First-principles data

* TaB in Cmcm: r²SCAN integrated solar absorptance A_sol of an optically flat surface 42 %, plasmonic quality factor −ε_1/ε_2 at 450 nm 0.00, reflectivity R(λ = 450 nm) 45 %, reflectivity difference ΔR between polarisations at λ = 450 nm 7 points
* LiLa2HO3 in Immm, No. 71: r²SCAN formation energy -2.8 eV per atom
* LiCaSb in Pnma, No. 62: HSE06+D3 volume 23 Å3/atom
* CuTe2Br in P2_1/c, No. 14: r2SCAN+rVV10 electron DOS mass 0.78 m0, electron effective mass in the lightest direction 0.54 m0, heaviest principal electron mass 1.87 m0, splitting between the lowest and next conduction bands at the conduction band minimum 0.63 eV, hole density-of-states effective mass 3.91 m0, hole effective mass in the lightest direction 1.18 m0
* Pb2(CO3)I2 in P4/mbm, No. 127: r2SCAN+rVV10 volume 22 Å3/atom
* HT-LiCoO2: r²SCAN crystal density 5.12 g/cm3, decomposition energy (negative if stable) -53 meV per atom, energy of cohesion 4.75 eV per atom; vs measured: density 5.06 g/cm³ (α-NaFeO2 type, theoretical density of the crystal)
* Ru3Rh3Ge8 in I-4, No. 82: r2SCAN, from the Fermi surface mean plasma frequency 1.85 eV
* ZrSe2S in P2_1/m, No. 11: derived from perturbation theory for the dielectric response (r2SCAN) in-plane optical anisotropy Δn 0.366
* Cs2PbB2O5 in C2: r²SCAN volume 20 Å3/atom
* CuSb5S8 in P-1: HSE calculated band gap 1.5 eV
* Ge3(BO3)2 in R-3c: r2SCAN+rVV10 magnetic moment per atom 0.0 Bohr magnetons per atom
* K4MgCl6 in R-3c, No. 167: r²SCAN volume 28 Å3/atom